Simulation summary

At the B3LYP-D4/C-PCM with 12 explicit outer waters level, the neutral complex [ReO3(C2HO4)(H2O)2] in water (octahedral, singlet, ligand bound by 1 carboxyl O, protonated at carboxyl O; ligand, in any protonation state: oxalate) (remark: a species may have a lower form) shows a mean length of the Re–O bonds to the ligand's carboxyl donors of 2.137 Å, a mean distance from rhenium to its oxo oxygen atoms of 1.717 Å, a Re–water bond distance (avg.) of 2.205 Å, a number of hydrogen bonds accepted from the solute by outer-shell water molecules of 4 and a number of H-bonds accepted from outer-shell waters of 3.